Task: estimate the r2SCAN result for CuPt2Se4 (space group P2/m).
Answer: volume per atom 20.7 Å3/atom

Q: What does r2SCAN+rVV10 give for TeO3 (space group C2/m)?
A: The electron occupation of the 5s subshell per tellurium atom is 0.8, the centroid of the occupied Te 5s PDOS (E_VBM = 0) is -9.48 eV, the electron occupation of the 5p subshell per tellurium atom is 1.3, the centroid of the occupied Te 5p PDOS (E_VBM = 0) is -4.95 eV, the electron occupation of the 2p subshell per oxygen atom is 4.9 and the centroid of the occupied O 2p PDOS (E_VBM = 0) is -2.03 eV.